trigonal Si₃N₄ (101̄0)/cubic LaAlO₃ (110) heterojunction
functional: r2SCAN+rVV10 with HSE06 band edges
valence band lineup (Si₃N₄ measured from LaAlO₃): 2.41 eV
conduction band lineup (Si₃N₄ measured from LaAlO₃): 3.68 eV

monolayer InSe on Cu(110)
functional: r2SCAN+rVV10
unrelaxed work of adhesion: 0.928 J m⁻²
interfacial separation d_int: 2.31 angstrom
WF of the contact: 4.48 eV
vacuum level with the sheet relative to that without it: -0.170 eV

Ia-3 Gd2O3(110) on Fm-3m KF(100)
functional: r2SCAN+rVV10 with HSE06 band edges
remark: 4f levels left out
valence band lineup (Gd₂O₃ measured from KF): 3.17 eV
conduction band lineup (Gd₂O₃ measured from KF): 0.160 eV

Mo(110) on N-ended TaN(10−12) (tungsten carbide structure)
functional: r2SCAN+rVV10
interfacial work of separation: 3.71 J m⁻²
interfacial work of adhesion (bounded above by 2γ of the metal): 3.71 J m⁻²
contact angle θ: 84.2 degrees
equilibrium interface separation d_eq: 1.37 angstrom

magnesium in copper at 450 K
functional: r2SCAN
free energy change per solute atom on segregation from the bulk to grain boundaries: -0.477 eV
most negative segregation energy: -0.618 eV
solute misfit volume: 5.38 Å³

β-ThCl₄ (001)/tetragonal Sr₃Ti₂O₇ (001) heterojunction
functional: r2SCAN+rVV10 with HSE06 band edges
valence band lineup (ThCl₄ measured from Sr₃Ti₂O₇): -1.08 eV
conduction band lineup (ThCl₄ measured from Sr₃Ti₂O₇): 0.545 eV

tetragonal Cu₂ZnSnSe₄ (100) on top of cubic ZnAl₂O₄ (100)
functional: r2SCAN+rVV10
interfacial work of separation: 1.41 J m⁻²
shortest film–substrate distance: 1.97 angstrom

CsCl-type TmTl (100) on top of tetragonal Pb₂ZrTiO₆ (110) [perovskite (100)]
functional: r2SCAN+rVV10
shortest film–substrate distance: 2.09 angstrom
interfacial dipole shift: 0.968 eV

Pm-3m PrCd(111) on Pn-3m SiC2N4(111)
functional: r2SCAN+rVV10
shortest film–substrate distance: 2.42 angstrom
interfacial dipole shift: -0.841 eV

ML ZrSe₃ contacted by W (111)
functional: r2SCAN+rVV10
remark: the sheet didn't stay whole
unrelaxed work of adhesion: 3.95 J m⁻²
interfacial separation d_int: 1.94 angstrom
WF of the contact: 4.25 eV
vacuum level with the sheet relative to that without it: 0.719 eV

Fm-3m Pt(111) on Fd-3m MgAl2O4(111), fit 3
functional: r2SCAN+rVV10
remark: this method failed a lab check: work of separation
interfacial work of separation: 2.42 J m⁻²

half-Heusler LiZnN (110) on top of cubic SrTiO₃ (110)
functional: r2SCAN+rVV10
interfacial work of separation: 1.27 J m⁻²
shortest film–substrate distance: 1.77 angstrom
interfacial dipole shift: -0.662 eV

monoclinic La₂Si₂O₇ (011) on top of orthorhombic LaGaO₃ (100), lattice match 2
functional: r2SCAN+rVV10
interfacial work of separation: 1.28 J m⁻²
shortest film–substrate distance: 2.37 angstrom
interfacial dipole shift: -2.64 eV

In0.9375Al0.0625As0.875Sb0.125/In0.25Al0.5Ga0.25As0.4375Sb0.5625 on GaSb(001)
functional: HSE06 with spin–orbit coupling
conduction band lineup (In₀.₂₅Al₀.₅Ga₀.₂₅As₀.₄₃₇₅Sb₀.₅₆₂₅ measured from In₀.₉₃₇₅Al₀.₀₆₂₅As₀.₈₇₅Sb₀.₁₂₅): 0.795 eV
valence band lineup (In₀.₉₃₇₅Al₀.₀₆₂₅As₀.₈₇₅Sb₀.₁₂₅ measured from In₀.₂₅Al₀.₅Ga₀.₂₅As₀.₄₃₇₅Sb₀.₅₆₂₅): -0.100 eV
calculated bandgap of In₀.₉₃₇₅Al₀.₀₆₂₅As₀.₈₇₅Sb₀.₁₂₅: 0.250 eV
calculated bandgap of In₀.₂₅Al₀.₅Ga₀.₂₅As₀.₄₃₇₅Sb₀.₅₆₂₅: 0.945 eV

rhombohedral NaInSe₂ (112̄0) on top of hexagonal MoSe₂ (0001), lattice match 2
functional: r2SCAN+rVV10
interfacial work of separation: 0.293 J m⁻²
shortest film–substrate distance: 3.41 angstrom
interfacial dipole shift: -0.0849 eV

monoclinic Al₂Ge₂O₇ (110) on top of tetragonal CuGaS₂ (103), lattice match 2
functional: r2SCAN+rVV10
interfacial work of separation: 1.05 J m⁻²
shortest film–substrate distance: 1.87 angstrom
interfacial dipole shift: -0.110 eV